{"formula": "MoPt₂", "sg": "I4/mmm", "xc": "r²SCAN", "average vF [10⁵ m/s]": 2.407, "orientationally averaged unscreened plasma frequency [eV]": 2.637, "Drude plasma frequency for light polarized in the basal plane [eV]": 2.795, "c-axis Drude plasma frequency [eV]": 2.289, "direction-averaged ρλ [10⁻¹⁶ Ω m²]": 28.17, "bulk resistivity × MFP, basal plane [10⁻¹⁶ Ω m²]": 26.75}
{"formula": "TiMnTe4", "sg": "P-3m1", "xc": "r2SCAN+rVV10", "cell volume per atom [Å3/atom]": 27.1}
{"formula": "MgPb3S3Se", "sg": "R3m", "xc": "HSE", "remark": "without LO-TO splitting", "highest-frequency Γ mode without LO–TO splitting [cm-1]": 276}
{"formula": "Pb₂SSe", "sg": "R-3m", "xc": "r²SCAN", "remark": "without LO-TO splitting", "highest-frequency Γ mode without LO–TO splitting [cm-1]": 191}